DFT results

Within rVV10, Hf3Te2 (I4/mmm) is found to have a cell volume per atom of 25.7 A^3/atom.

Within DFT-r2SCAN, a neutral vacancy on the Ga sublattice (site 1 of 3) in Y2RuNi3Ga4 (P-4m2) (periodic cell with 30 atoms) is found to have a density of states within about 0.4 eV of the Fermi energy of 0.562 states/eV per atom.

V4SbSe8 (F-43m) was studied in PET-OMat-S (machine-learned potential), where its minimum optical phonon frequency ω_min at the Γ point (imaginary modes negative) equals 29.42 1/cm.

In on the Si site in NbNiSi (P4/nmm) (1 out of 8) was studied in DFT-r2SCAN, where its lattice parameter a equals 3.590 angstrom, its unit-cell parameter c equals 6.470 angstrom, its average distance from the impurity site to the 4 nearest atoms equals 2.485 angstrom and its relative change in volume per atom equals 3.099 %.

LiCoSO4F (P-1) was studied in AM05 (remark: doubtful), where its theoretical largest spacing between adjacent energy levels near the Fermi level equals 0.703 eV.

C4N2H12Br (P21/c) was studied in DFT-r2SCAN, where its E_f equals -0.29 eV atom⁻¹.

LaAuSn (F-43m) was studied in TASK (remark: doubtful: the gap is so narrow that the bands may be crossed or inverted), where its theoretical minimum direct band gap equals 0.126 eV.

Within DFT-HSE06, CaInBr3 (Cmcm) is found to have a cell volume per atom of 33.8 A^3/atom.

Within r2SCAN+rVV10, the (010) facet of La3NiSi3 (Imm2) (10.8 Å thick film) is found to have a density of states within about 0.2 eV of the Fermi energy of 0.936 states/eV per atom.

Within PET-OMat-S (machine-learned potential), a neutral Ti vacancy (5-fold site) in Zr5Ti5Ge6 (Amm2) (32-atom cell, from the pure elements) is found to have an E_f of 2.80 eV.

Nb on the Sb site in Cu3SbS4 (Pmn21) (1 out of 4) was studied in DFT-r2SCAN, where its lattice parameter a equals 7.532 angstrom, its cell length b equals 6.518 angstrom, its unit-cell parameter c equals 6.255 angstrom, its average distance from the impurity site to the 4 nearest atoms equals 2.323 angstrom and its relative change in volume per atom equals -0.811 %.

A neutral vacancy on the Sb sublattice in BaCaSb (P4/nmm) (24-atom host supercell, chemical potentials taken from the elemental phases) was studied in PET-OMat-S (machine-learned potential), where its E_f equals 3.29 eV.

BAl3N2As2 (Cm) was studied in MACE-MPA-0 (machine-learned potential), where its cell volume per atom equals 14.4 A^3/atom.

Co2Pt3Cu (P4/mmm) was studied in DFT-r2SCAN, where its lattice parameter a equals 2.704 angstrom, its unit-cell parameter c equals 10.98 angstrom, its ρ_calc equals 15.86 g/cm^3, its mean distance to the closest neighbouring atom equals 2.632 angstrom and its shortest interatomic distance equals 2.618 angstrom.

The (100) facet of CuIn2PSe2 (I-4m2) (10.3 Å thick film) was studied in HSE12, where its conduction band minimum below the vacuum level equals 4.27 eV.

Within PBEsol+DMFT, Zn on the Mn site in full-Heusler MnFe2Si (1 out of 8) is found to have a maximum PM-phase persistent d-shell moment of 2.758 μB and a maximum equal-time d-shell moment of 3.079 μB.